Crystal  Symmetry  Theory  Remark  Formation enthalpy [eV/atom]
Cr1 Cu1 Fe2  I4/mmm, no. 139  MACE-MPA-0 (machine-learned potential)  -  0.17
Ge1 Pd2 Si3  Pn-3m, no. 224  MACE-MPA-0 (machine-learned potential)  -  -0.16
MnCo3Te2Se2  Cmm2  r²SCAN  doubtful  -0.18
C1 Pb1 Y2  P6_3/mmc, no. 194  SevenNet-l3i5 (machine-learned potential)  -  -0.56